DFT results

BaNi$_{12}$B$_{6}$ (space group No. 166) by DFT-r2SCAN -> density 7.62 g/cm³, energy above competing phases -30 meV/atom, cohesive energy 5.32 eV/atom, states at Fermi level 0.47 per eV per atom
ErOF (space group R-3m) by DFT-r2SCAN -> shear modulus 74 GPa, Young's modulus 191 GPa
BiNi$_{2}$ScO$_{6}$ (space group No. 146) by r2SCAN+U -> largest atomic moment 1.68 μB, magnetisation 0.00 T, lead of parallel spins over the best other order -27 meV per magnetic atom
KTc$_{3}$As$_{2}$ (space group No. 12) by DFT-r2SCAN -> computed band gap 0.00 eV